Relaxed structures from a DFT study of Re on Mo's site at the 1/2⟨111⟩ 71° mixed dislocation in Mo (Im-3m)

They can include metastable forms and reference structures, such as a clean host or a free molecule. Learned potentials proposed many of the starting structures, and made any amorphous part.

The defect in the dipole's cell (Mo608Re), relaxed in PBEsol with the first 420 atoms held:
609
Lattice="37.2058 0 -0.4518 1.2365 31.0146 0.4354 0 0 8.1315" pbc="T T T"
Mo 36.503 13.11 -0.17
Mo 25.064 1.937 -0.149
Mo 32.927 1.933 -0.083
Mo 28.993 4.07 -0.117
Mo 36.82 4.25 -0.085
Mo 21.181 4.267 -0.144
Mo 25.13 6.333 -0.12
Mo 32.86 6.316 -0.112
Mo 17.371 6.608 -0.111
Mo 28.992 8.49 -0.117
Mo 36.648 8.634 -0.127
Mo 21.357 8.67 -0.1
Mo 32.789 10.741 -0.128
Mo 25.204 10.775 -0.101
Mo 13.905 9.036 0.001
Mo 17.725 11.089 -0.047
Mo 14.124 13.567 0.037
Mo 17.855 15.637 0.018
Mo 10.41 11.468 0.111
Mo 10.399 15.875 0.106
Mo 6.924 9.01 0.228
Mo 6.688 13.537 0.182
Mo 2.95 15.581 0.2
Mo 3.434 6.584 0.337
Mo 3.089 11.046 0.273
Mo 3.693 2.279 0.429
Mo 7.634 4.643 0.438
Mo 38.205 30.953 0.424
Mo 7.77 0.3 0.521
Mo 15.705 0.194 0.643
Mo 11.747 2.535 0.604
Mo 19.779 2.158 0.719
Mo 15.888 4.507 0.737
Mo 11.963 6.821 0.708
Mo 27.685 1.873 0.775
Mo 35.569 2.031 0.842
Mo 31.592 4.093 0.797
Mo 23.794 4.17 0.767
Mo 27.705 6.286 0.785
Mo 35.445 6.386 0.794
Mo 19.969 6.503 0.786
Mo 31.546 8.502 0.784
Mo 23.896 8.584 0.795
Mo 16.336 8.886 0.841
Mo 27.727 10.72 0.792
Mo 35.31 10.815 0.764
Mo 20.198 10.967 0.831
Mo 16.582 13.432 0.902
Mo 5.072 28.987 0.946
Mo 9.275 9.206 1.041
Mo 12.848 11.391 0.952
Mo 9.16 13.642 1.036
Mo 12.898 15.846 0.98
Mo 16.654 17.957 0.961
Mo 9.136 18.08 1.014
Mo 5.331 20.204 1.024
Mo 12.914 20.298 0.997
Mo 1.457 22.284 1.022
Mo 9.094 22.517 1.004
Mo 5.196 24.632 0.994
Mo 12.935 24.733 1.003
Mo 1.182 26.657 0.961
Mo 16.847 26.849 1.021
Mo 9.049 26.926 0.991
Mo 12.955 29.146 1.013
Mo 5.542 11.198 1.137
Mo 5.418 15.718 1.07
Mo 1.664 17.777 1.082
Mo 6.079 6.699 1.244
Mo 1.978 8.735 1.219
Mo 1.771 13.242 1.159
Mo 2.253 4.361 1.279
Mo 2.436 0.066 1.365
Mo 6.379 2.417 1.367
Mo 36.948 28.74 1.36
Mo 10.411 0.344 1.469
Mo 10.405 4.759 1.465
Mo 37.551 19.973 1.516
Mo 18.37 0.067 1.57
Mo 22.428 2.039 1.639
Mo 14.434 2.425 1.569
Mo 37.691 15.438 1.589
Mo 30.302 1.872 1.702
Mo 26.396 4.1 1.68
Mo 34.199 4.157 1.712
Mo 18.549 4.379 1.656
Mo 30.28 6.28 1.691
Mo 22.553 6.41 1.687
Mo 14.726 6.717 1.691
Mo 26.442 8.519 1.693
Mo 34.1 8.553 1.686
Mo 18.83 8.77 1.719
Mo 30.258 10.707 1.687
Mo 22.694 10.862 1.719
Mo 34.012 13.005 1.66
Mo 15.277 11.234 1.798
Mo 19.039 13.299 1.776
Mo 11.562 9.219 1.891
Mo 11.65 13.653 1.893
Mo 7.902 15.827 1.942
Mo 15.384 15.757 1.855
Mo 11.649 18.09 1.903
Mo 15.437 20.244 1.889
Mo 7.852 20.278 1.916
Mo 3.993 22.384 1.915
Mo 11.648 22.529 1.905
Mo 7.78 24.703 1.9
Mo 15.511 24.686 1.909
Mo 3.821 26.769 1.873
Mo 11.648 26.949 1.905
Mo 7.714 29.086 1.871
Mo 15.577 29.082 1.937
Mo 7.973 11.368 1.982
Mo 4.231 13.387 2.03
Mo 4.138 17.908 1.959
Mo 0.83 6.478 2.149
Mo 4.482 8.855 2.097
Mo 0.609 10.919 2.105
Mo 1.02 2.149 2.216
Mo 4.919 4.491 2.198
Mo 8.834 6.815 2.218
Mo 35.532 30.827 2.206
Mo 5.109 0.192 2.293
Mo 9.07 2.532 2.331
Mo 13.05 0.301 2.416
Mo 17.114 2.289 2.507
Mo 13.177 4.653 2.495
Mo 36.503 13.11 2.54
Mo 25.064 1.937 2.562
Mo 32.927 1.933 2.628
Mo 28.993 4.07 2.593
Mo 36.82 4.25 2.625
Mo 21.181 4.267 2.567
Mo 25.13 6.333 2.59
Mo 32.86 6.316 2.599
Mo 17.371 6.608 2.6
Mo 28.992 8.49 2.594
Mo 36.648 8.634 2.584
Mo 21.357 8.67 2.61
Mo 32.789 10.741 2.583
Mo 25.204 10.775 2.61
Mo 13.905 9.036 2.712
Mo 17.725 11.089 2.663
Mo 14.124 13.567 2.748
Mo 17.855 15.637 2.729
Mo 2.414 28.87 2.735
Mo 10.41 11.467 2.822
Mo 10.399 15.875 2.816
Mo 6.629 18.014 2.839
Mo 14.158 18.044 2.789
Mo 2.826 20.1 2.846
Mo 10.383 20.311 2.812
Mo 6.541 22.465 2.813
Mo 14.199 22.5 2.805
Mo 2.604 24.541 2.802
Mo 10.36 24.739 2.807
Mo 6.441 26.862 2.786
Mo 14.244 26.919 2.819
Mo 10.339 29.147 2.796
Mo 6.924 9.01 2.939
Mo 6.688 13.537 2.893
Mo 2.95 15.581 2.911
Mo 18.212 28.98 2.86
Mo 3.434 6.584 3.047
Mo 3.089 11.046 2.983
Mo 3.693 2.279 3.139
Mo 7.634 4.643 3.148
Mo 38.205 30.953 3.135
Mo 7.77 0.3 3.232
Mo 11.747 2.535 3.315
Mo 15.705 0.194 3.353
Mo 19.779 2.158 3.43
Mo 15.888 4.507 3.448
Mo 11.963 6.821 3.419
Mo 27.685 1.873 3.485
Mo 31.592 4.093 3.508
Mo 23.794 4.17 3.477
Mo 27.705 6.286 3.495
Mo 35.445 6.386 3.505
Mo 19.969 6.503 3.497
Mo 31.546 8.502 3.495
Mo 23.896 8.584 3.505
Mo 27.727 10.72 3.502
Mo 35.31 10.815 3.475
Mo 20.198 10.967 3.542
Mo 35.569 2.031 3.553
Mo 16.336 8.886 3.552
Mo 16.582 13.432 3.612
Mo 12.848 11.391 3.662
Mo 9.16 13.642 3.746
Mo 12.898 15.846 3.691
Mo 16.654 17.957 3.672
Mo 9.136 18.08 3.725
Mo 5.331 20.204 3.735
Mo 12.914 20.298 3.707
Mo 1.457 22.284 3.732
Mo 9.094 22.517 3.714
Mo 5.196 24.632 3.704
Mo 12.935 24.733 3.714
Mo 1.182 26.657 3.671
Mo 16.847 26.849 3.732
Mo 9.049 26.926 3.701
Mo 5.072 28.987 3.657
Mo 12.955 29.146 3.724
Mo 9.274 9.205 3.752
Mo 5.542 11.198 3.848
Mo 5.418 15.718 3.78
Mo 1.664 17.777 3.792
Mo 1.978 8.735 3.929
Mo 1.771 13.242 3.869
Mo 2.253 4.361 3.99
Mo 6.079 6.699 3.954
Mo 2.436 0.066 4.075
Mo 6.379 2.417 4.078
Mo 36.948 28.74 4.071
Mo 10.411 0.344 4.179
Mo 10.405 4.759 4.176
Mo 37.551 19.973 4.227
Mo 18.37 0.067 4.28
Mo 22.428 2.039 4.349
Mo 14.434 2.425 4.279
Mo 37.691 15.438 4.299
Mo 30.302 1.872 4.413
Mo 26.396 4.1 4.39
Mo 34.199 4.157 4.423
Mo 18.549 4.379 4.367
Mo 30.28 6.28 4.402
Mo 22.553 6.41 4.398
Mo 14.726 6.717 4.402
Mo 26.442 8.519 4.404
Mo 34.1 8.553 4.396
Mo 18.83 8.77 4.429
Mo 30.258 10.707 4.397
Mo 22.694 10.862 4.429
Mo 34.012 13.005 4.37
Mo 15.277 11.234 4.509
Mo 19.039 13.299 4.487
Mo 11.562 9.219 4.602
Mo 11.65 13.653 4.603
Mo 15.384 15.757 4.565
Mo 11.649 18.09 4.613
Mo 15.437 20.244 4.6
Mo 7.852 20.278 4.627
Mo 3.993 22.384 4.626
Mo 11.648 22.529 4.616
Mo 7.78 24.703 4.61
Mo 15.511 24.686 4.619
Mo 3.821 26.769 4.584
Mo 11.648 26.949 4.616
Mo 7.714 29.086 4.581
Mo 15.577 29.082 4.647
Mo 7.973 11.368 4.693
Mo 4.231 13.387 4.741
Mo 7.902 15.827 4.653
Mo 4.138 17.908 4.669
Mo 4.482 8.855 4.808
Mo 0.609 10.919 4.816
Mo 1.02 2.149 4.926
Mo 4.919 4.491 4.909
Mo 0.83 6.478 4.86
Mo 8.834 6.815 4.928
Mo 35.532 30.827 4.917
Mo 5.109 0.192 5.004
Mo 9.07 2.532 5.041
Mo 13.05 0.301 5.126
Mo 17.114 2.289 5.218
Mo 13.177 4.653 5.205
Mo 25.064 1.937 5.272
Mo 32.927 1.933 5.338
Mo 28.993 4.07 5.304
Mo 36.82 4.25 5.336
Mo 21.181 4.267 5.277
Mo 25.13 6.333 5.301
Mo 32.86 6.316 5.309
Mo 17.371 6.608 5.31
Mo 28.992 8.49 5.304
Mo 36.648 8.634 5.294
Mo 21.357 8.67 5.321
Mo 32.788 10.741 5.293
Mo 25.204 10.775 5.32
Mo 36.503 13.11 5.251
Mo 13.905 9.036 5.422
Mo 17.725 11.089 5.374
Mo 17.855 15.637 5.439
Mo 2.414 28.87 5.445
Mo 10.41 11.467 5.532
Mo 14.124 13.567 5.459
Mo 10.399 15.875 5.527
Mo 14.158 18.044 5.5
Mo 10.383 20.311 5.522
Mo 6.541 22.465 5.524
Mo 14.199 22.5 5.516
Mo 2.604 24.541 5.512
Mo 10.36 24.739 5.518
Mo 6.441 26.862 5.497
Mo 14.244 26.919 5.529
Mo 10.339 29.147 5.507
Mo 6.924 9.01 5.649
Mo 6.688 13.537 5.603
Mo 2.95 15.581 5.621
Mo 6.629 18.014 5.55
Mo 2.826 20.1 5.556
Mo 18.212 28.98 5.57
Mo 3.089 11.046 5.694
Mo 3.693 2.279 5.85
Mo 3.434 6.584 5.758
Mo 38.205 30.953 5.845
Mo 7.77 0.3 5.942
Mo 7.634 4.642 5.859
Mo 11.747 2.535 6.025
Mo 15.705 0.194 6.064
Mo 19.779 2.158 6.14
Mo 11.963 6.821 6.129
Mo 27.685 1.873 6.196
Mo 31.592 4.093 6.218
Mo 23.794 4.17 6.188
Mo 15.888 4.507 6.158
Mo 27.705 6.286 6.206
Mo 35.445 6.386 6.215
Mo 19.969 6.503 6.207
Mo 31.546 8.502 6.205
Mo 23.896 8.584 6.216
Mo 27.727 10.72 6.213
Mo 35.31 10.815 6.185
Mo 35.569 2.031 6.263
Mo 16.336 8.886 6.262
Mo 20.198 10.967 6.252
Mo 16.582 13.432 6.323
Mo 12.848 11.39 6.373
Mo 12.898 15.846 6.401
Mo 16.654 17.957 6.382
Mo 9.136 18.08 6.435
Mo 5.331 20.204 6.445
Mo 12.914 20.298 6.418
Mo 1.457 22.284 6.443
Mo 9.094 22.517 6.425
Mo 5.196 24.632 6.415
Mo 12.935 24.733 6.424
Mo 1.182 26.657 6.382
Mo 16.847 26.849 6.442
Mo 9.049 26.926 6.412
Mo 5.072 28.987 6.367
Mo 12.955 29.146 6.434
Mo 9.274 9.206 6.463
Mo 9.16 13.642 6.457
Mo 5.418 15.718 6.491
Mo 1.664 17.777 6.503
Mo 1.978 8.735 6.64
Mo 5.542 11.198 6.558
Mo 1.771 13.242 6.58
Mo 2.253 4.361 6.7
Mo 6.079 6.699 6.665
Mo 2.436 0.066 6.786
Mo 6.379 2.417 6.789
Mo 36.948 28.74 6.781
Mo 10.411 0.344 6.89
Mo 10.405 4.758 6.887
Mo 37.551 19.973 6.937
Mo 18.37 0.067 6.991
Mo 14.434 2.425 6.99
Mo 37.691 15.438 7.009
Mo 30.302 1.872 7.124
Mo 22.428 2.039 7.06
Mo 26.396 4.1 7.101
Mo 34.199 4.157 7.134
Mo 18.549 4.379 7.078
Mo 30.28 6.28 7.113
Mo 22.553 6.41 7.109
Mo 14.726 6.717 7.113
Mo 26.442 8.519 7.115
Mo 34.1 8.553 7.107
Mo 18.83 8.77 7.14
Mo 30.258 10.707 7.108
Mo 22.694 10.862 7.14
Mo 34.012 13.005 7.081
Mo 15.277 11.234 7.22
Mo 19.039 13.299 7.198
Mo 11.562 9.219 7.313
Mo 11.65 13.653 7.314
Mo 15.384 15.757 7.276
Mo 11.649 18.09 7.324
Mo 15.437 20.244 7.311
Mo 7.852 20.278 7.338
Mo 3.993 22.384 7.337
Mo 11.648 22.529 7.327
Mo 7.78 24.703 7.321
Mo 15.511 24.686 7.33
Mo 3.821 26.769 7.295
Mo 11.648 26.949 7.327
Mo 7.714 29.086 7.292
Mo 7.973 11.368 7.404
Mo 7.902 15.827 7.364
Mo 4.138 17.908 7.38
Mo 15.577 29.082 7.358
Mo 4.482 8.855 7.519
Mo 0.609 10.919 7.527
Mo 4.231 13.387 7.452
Mo 1.02 2.149 7.637
Mo 4.919 4.491 7.62
Mo 0.83 6.478 7.571
Mo 8.834 6.815 7.639
Mo 35.532 30.827 7.627
Mo 5.109 0.192 7.715
Mo 13.05 0.301 7.837
Mo 9.07 2.532 7.752
Mo 17.114 2.289 7.929
Mo 13.177 4.653 7.916
Mo 14.158 18.044 8.211
Mo 10.383 20.311 8.233
Mo 6.541 22.465 8.235
Mo 14.199 22.5 8.227
Mo 2.604 24.541 8.223
Mo 10.36 24.739 8.229
Mo 6.441 26.862 8.208
Mo 14.244 26.919 8.24
Mo 2.414 28.87 8.156
Mo 10.339 29.147 8.218
Mo 6.629 18.014 8.261
Mo 2.826 20.1 8.267
Mo 18.212 28.98 8.281
Mo 32.739 15.195 -0.155
Mo 28.992 12.929 -0.115
Mo 21.506 13.174 -0.056
Mo 25.256 15.259 -0.069
Mo 21.6 17.718 0.01
Mo 25.358 19.782 -0.02
Mo 21.809 22.248 0.065
Mo 25.949 24.282 0.097
Mo 22.098 26.637 0.133
Mo 26.212 28.588 0.225
Mo 22.274 30.949 0.22
Mo 30.251 26.27 0.332
Mo 30.231 30.676 0.322
Mo 34.264 28.603 0.424
Mo 34.566 24.32 0.547
Mo 35.222 15.302 0.718
Mo 35.095 19.824 0.651
Mo 31.352 21.824 0.748
Mo 31.505 12.939 0.774
Mo 23.987 13.061 0.826
Mo 27.742 15.171 0.806
Mo 31.479 17.38 0.75
Mo 27.788 19.628 0.826
Mo 20.32 15.508 0.893
Mo 24.054 17.577 0.885
Mo 24.307 22.127 0.931
Mo 20.442 20.051 0.954
Mo 16.746 22.436 0.993
Mo 20.676 24.516 1
Mo 28.747 24.218 1.124
Mo 24.762 26.506 1.058
Mo 20.865 28.859 1.07
Mo 24.937 30.822 1.147
Mo 28.897 28.484 1.191
Mo 32.873 30.721 1.27
Mo 33.014 26.379 1.355
Mo 37.208 24.434 1.452
Mo 33.951 17.486 1.605
Mo 33.706 22.013 1.558
Mo 26.483 12.974 1.708
Mo 30.242 15.146 1.681
Mo 26.514 17.451 1.744
Mo 30.225 19.557 1.673
Mo 22.785 15.381 1.768
Mo 19.134 17.844 1.842
Mo 22.914 19.927 1.829
Mo 26.73 21.973 1.766
Mo 19.284 22.35 1.886
Mo 23.282 24.408 1.896
Mo 19.463 26.752 1.931
Mo 27.475 26.36 2.017
Mo 23.534 28.723 1.994
Mo 27.591 30.716 2.086
Mo 31.576 28.492 2.173
Mo 31.82 24.204 2.292
Mo 35.725 26.528 2.303
Mo 36.157 22.164 2.402
Mo 36.409 17.633 2.469
Mo 32.662 19.657 2.515
Mo 28.992 12.929 2.596
Mo 32.739 15.195 2.555
Mo 25.257 15.259 2.642
Mo 28.989 17.367 2.601
Mo 29.061 21.796 2.609
Mo 21.505 13.173 2.655
Mo 21.6 17.718 2.721
Mo 25.36 19.78 2.692
Mo 17.947 20.158 2.779
Mo 21.814 22.248 2.773
Mo 25.935 24.292 2.81
Mo 18.09 24.61 2.811
Mo 22.098 26.637 2.843
Mo 26.211 28.589 2.936
Mo 22.274 30.949 2.93
Mo 30.251 26.268 3.048
Mo 30.231 30.676 3.033
Mo 34.264 28.603 3.134
Mo 34.567 24.32 3.258
Mo 35.222 15.303 3.429
Mo 35.095 19.824 3.361
Mo 31.505 12.94 3.484
Mo 23.987 13.062 3.536
Mo 27.742 15.171 3.515
Mo 31.48 17.38 3.46
Mo 27.787 19.623 3.54
Mo 31.351 21.822 3.462
Mo 20.32 15.509 3.603
Mo 24.058 17.585 3.595
Mo 24.304 22.127 3.646
Mo 20.441 20.051 3.664
Mo 16.746 22.436 3.704
Mo 20.676 24.516 3.709
Mo 28.713 24.199 3.818
Mo 24.767 26.499 3.77
Mo 20.865 28.859 3.78
Mo 28.898 28.483 3.901
Mo 24.938 30.821 3.858
Mo 32.873 30.721 3.98
Mo 33.014 26.379 4.066
Mo 37.208 24.434 4.163
Mo 33.951 17.486 4.316
Mo 33.708 22.012 4.269
Mo 26.483 12.974 4.419
Mo 30.242 15.146 4.391
Mo 30.224 19.554 4.385
Mo 22.785 15.38 4.479
Mo 26.517 17.449 4.458
Mo 22.912 19.927 4.54
Mo 26.722 21.966 4.488
Mo 19.134 17.844 4.552
Mo 19.285 22.35 4.596
Mo 23.278 24.409 4.607
Mo 19.463 26.752 4.642
Mo 27.476 26.357 4.727
Mo 23.533 28.723 4.705
Mo 27.591 30.716 4.797
Mo 31.576 28.491 4.884
Mo 31.818 24.206 5.003
Mo 35.725 26.528 5.013
Mo 36.156 22.163 5.113
Mo 36.409 17.634 5.179
Mo 32.662 19.657 5.226
Mo 28.992 12.929 5.306
Mo 32.739 15.194 5.266
Mo 28.993 17.361 5.312
Mo 29.052 21.79 5.326
Mo 21.506 13.173 5.365
Mo 25.256 15.26 5.352
Mo 21.6 17.719 5.431
Mo 25.358 19.779 5.404
Mo 17.947 20.158 5.489
Mo 21.803 22.249 5.484
Mo 25.935 24.28 5.531
Mo 18.09 24.61 5.521
Mo 22.098 26.636 5.554
Mo 26.212 28.587 5.647
Mo 22.273 30.95 5.64
Mo 30.231 30.676 5.743
Mo 30.247 26.265 5.754
Mo 34.264 28.604 5.844
Mo 34.565 24.32 5.968
Mo 35.222 15.302 6.139
Mo 35.095 19.823 6.071
Mo 31.505 12.94 6.195
Mo 23.987 13.061 6.247
Mo 27.743 15.171 6.227
Mo 31.48 17.379 6.171
Mo 31.349 21.822 6.168
Mo 20.32 15.509 6.314
Mo 24.057 17.584 6.306
Mo 27.789 19.618 6.251
Mo 20.44 20.051 6.375
Mo 24.288 22.129 6.355
Mo 16.746 22.436 6.414
Mo 20.674 24.516 6.421
Mo 28.704 24.198 6.533
Mo 24.766 26.498 6.481
Mo 20.865 28.859 6.49
Mo 28.897 28.483 6.612
Mo 24.937 30.822 6.568
Mo 32.873 30.721 6.691
Mo 33.014 26.38 6.777
Mo 37.208 24.434 6.874
Mo 33.951 17.486 7.026
Mo 33.707 22.013 6.979
Mo 26.483 12.974 7.13
Mo 30.242 15.145 7.102
Mo 30.225 19.556 7.097
Mo 22.784 15.378 7.188
Mo 26.515 17.448 7.168
Re 26.704 21.945 7.181
Mo 19.134 17.844 7.263
Mo 22.911 19.926 7.251
Mo 19.283 22.35 7.308
Mo 23.278 24.408 7.319
Mo 27.475 26.355 7.44
Mo 19.463 26.752 7.353
Mo 23.532 28.725 7.414
Mo 27.591 30.716 7.507
Mo 31.576 28.491 7.593
Mo 31.815 24.206 7.713
Mo 35.724 26.528 7.724
Mo 36.155 22.164 7.823
Mo 36.409 17.633 7.89
Mo 32.663 19.657 7.936
Mo 28.99 17.365 8.023
Mo 29.056 21.809 8.028
Mo 17.947 20.157 8.2
Mo 18.09 24.61 8.232
